Calculated properties

With a tunnelling model on r2SCAN (VASP, relaxed), we obtain for the Ga-for-Si substitution in layer 4 of a-Ti₀.₅₀(Si,Ge)0.50/Si₀.₅Ge₀.₅ interface sample 1 (site 1, NN: 2 Ge + 2 Si) a log₁₀[ρ_c/(Ω cm²)] of -9.38.
With a tunnelling model on r2SCAN (our DFT code, unrelaxed), we obtain for the B-doped a-Ti₀.₅₀Si₀.₅₀/Si contact (sample 15, dopant on Si site 1 in plane 3, with 4 Si neighbors) a log₁₀[ρ_c/(Ω cm²)] of -9.35.
With a tunnelling model on r2SCAN (VASP, relaxed, k points: 4), we obtain for As substituting for Ge in an amorphous Ti₀.₅₀(Si,Ge)0.50 contact film on Si₀.₅Ge₀.₅ (sample 7, site 3, 1 Ti and 3 Si neighbors) a log₁₀[ρ_c/(Ω cm²)] of -9.09.
Calculations on B for Si in plane 1 (site 1, with 1 Ge and 3 Si as neighbours) at a contact of amorphous Ti0.33(Si,Ge)0.67 on Si0.5Ge0.5, sample 3 with a tunnelling model on r2SCAN (VASP, relaxed) yield a log₁₀[ρ_c/(Ω cm²)] of -9.22.
Calculations on Si₀.₅Ge₀.₅ contacted by amorphous Ti₀.₅₀(Si,Ge)0.50 (sample 4) with P in place of Ge at site 3 of plane 3 (neighboring atoms: 1 Ge, 3 Si) with a tunnelling model on r2SCAN (VASP, relaxed) yield a log₁₀[ρ_c/(Ω cm²)] of -9.31.
Calculations on S for Si in plane 2 (site 1, with 1 Ti and 4 Si as neighbours) at a contact of amorphous Ti0.50Si0.50 on Si, sample 11 with a tunnelling model on r2SCAN (our DFT code, unrelaxed) yield a log₁₀[ρ_c/(Ω cm²)] of -9.31.
Calculations on Ga for Si in the film (site 10, with 7 Ni and 2 Si as neighbours) at a contact of amorphous Ni0.50Si0.50 on Si, sample 3 with a tunnelling model on r2SCAN (VASP, relaxed, force limit: 0.01) yield a log₁₀[ρ_c/(Ω cm²)] of -9.23.
With a tunnelling model on HSE06 with spin–orbit coupling, we obtain for the As-doped a-Ti₀.₅₀Si₀.₅₀/Si contact (sample 4, dopant on Si site 5 in the film, coordination 7 Ti + 1 Si) a log₁₀[ρ_c/(Ω cm²)] of -9.36.
Calculations on the C-doped a-Ti₀.₅₀Si₀.₅₀/Si contact (sample 7, dopant on Si site 11 in the film, coordination 7 Ti + 2 Si) with a tunnelling model on HSE06 with spin–orbit coupling yield a log₁₀[ρ_c/(Ω cm²)] of -8.94.
Calculations on the Sb-doped a-Pt₀.₅₀Si₀.₅₀/Si contact (sample 2, dopant on Si site 4 in plane 2, with 4 Si neighbors) with a tunnelling model on HSE06 with spin–orbit coupling yield a log₁₀[ρ_c/(Ω cm²)] of -8.89.
With a tunnelling model on HSE06 (our DFT code, unrelaxed), we obtain for Si₀.₅Ge₀.₅ contacted by amorphous Ti₀.₅₀(Si,Ge)0.50 (sample 4) with Sb in place of Ge at site 3 of plane 4 (neighboring atoms: 1 Ge, 3 Si) a log₁₀[ρ_c/(Ω cm²)] of -9.40.
Calculations on the Al-doped a-Ti₀.₅₀Si₀.₅₀/Si contact (sample 11, dopant on Si site 1 in plane 4, with 4 Si neighbors) with a tunnelling model on r2SCAN (VASP, relaxed) yield a log₁₀[ρ_c/(Ω cm²)] of -9.27.
Calculations on Al for Ge in plane 2 (site 4, with 1 Ti, 3 Ge and 1 Si as neighbours) at a contact of amorphous Ti0.33(Si,Ge)0.67 on Si0.5Ge0.5, sample 4 with a tunnelling model on HSE06 with spin–orbit coupling yield a log₁₀[ρ_c/(Ω cm²)] of -9.05.
Calculations on the P-doped a-Ti₀.₅₀Si₀.₅₀/Si contact (sample 17, dopant on Si site 1 in plane 5, with 4 Si neighbors) with a tunnelling model on HSE06 with spin–orbit coupling yield a log₁₀[ρ_c/(Ω cm²)] of -9.52.
Calculations on sample 14 of the a-Ti₀.₅₀(Si,Ge)0.50/Si₀.₅Ge₀.₅ contact stack with Se-for-Si substitution at film site 4 (next to 4 Ti and 2 Ge) with a tunnelling model on r2SCAN (VASP, relaxed) yield a log₁₀[ρ_c/(Ω cm²)] of -8.89.
Calculations on the P-doped a-Ni₀.₅₀Ge₀.₅₀/Ge contact (sample 3, dopant on Ge site 1 in plane 3, with 4 Ge neighbors) with a tunnelling model on r2SCAN (VASP, relaxed) yield a log₁₀[ρ_c/(Ω cm²)] of -9.59.
With a tunnelling model on r2SCAN (our DFT code, unrelaxed), we obtain for substitutional In on Si site 4 (1 Ti and 4 Si neighbors) in layer 2 of the a-Ti₀.₅₀Si₀.₅₀/Si interface (sample 19) a log₁₀[ρ_c/(Ω cm²)] of -9.22.
With a tunnelling model on HSE06 with spin–orbit coupling, we obtain for the Ga-doped a-Ti₀.₅₀Si₀.₅₀/Si contact (sample 15, dopant on Si site 8 in the film, coordination 7 Ti + 2 Si) a log₁₀[ρ_c/(Ω cm²)] of -8.62.
Calculations on substitutional S on Si site 4 (4 Si neighbours) in plane 5 of the a-Ti₀.₅₀(Si,Ge)0.50/Si₀.₅Ge₀.₅ interface (wide sample 5) with a tunnelling model on HSE06 with spin–orbit coupling yield a log₁₀[ρ_c/(Ω cm²)] of -9.19.
With a tunnelling model on r2SCAN (VASP, relaxed, force limit: 0.015), we obtain for the C-doped a-Ni₀.₅₀Si₀.₅₀/Si contact (sample 3, dopant on Si site 2 in the film, coordination 3 Ni + 2 Si) a log₁₀[ρ_c/(Ω cm²)] of -8.92.
With a tunnelling model on r2SCAN (VASP, relaxed), we obtain for the Sb-doped a-Ni₀.₅₀Si₀.₅₀/Si contact (sample 3, dopant on Si site 1 in plane 4, with 4 Si neighbors) a log₁₀[ρ_c/(Ω cm²)] of -9.48.
Calculations on the Ga-doped a-Ti₀.₅₀Ge₀.₅₀/Ge contact (sample 1, dopant on Ge site 7 in the film, coordination 7 Ti + 1 Ge) with a tunnelling model on HSE06 with spin–orbit coupling yield a log₁₀[ρ_c/(Ω cm²)] of -9.02.
Calculations on B in a void on the film side of the a-Ti₀.₅₀Ge₀.₅₀/Ge interface (sample 2, site 1, coordinated by 3 Ti and 5 Ge) with a tunnelling model on r2SCAN (VASP, relaxed) yield a log₁₀[ρ_c/(Ω cm²)] of -9.15.